First-principles data

crystal; system; method; remark; minimum Ru(ads)-Ru(surf) bond distance [angstrom]; shortest C–Ru bond length between adsorbate and surface [angstrom]; length of the longest Ru-C bond within the adsorbed species [angstrom]; max. C-C bond length (adsorbate) [angstrom]; length of the longest C-O bond within the adsorbed species [angstrom]; r(Ru–O) within the adsorbate [angstrom]
Ru(CH2CHCHCH2)(CO)3 adsorbed on Ru(0001) precovered with 10.1 O per nm²; 1.59 nm² cell; rev-vdW-DF2; a ligand is bound by another atom than usual; 2.65; 2.06; 2.21; 1.45; 1.24; 2.23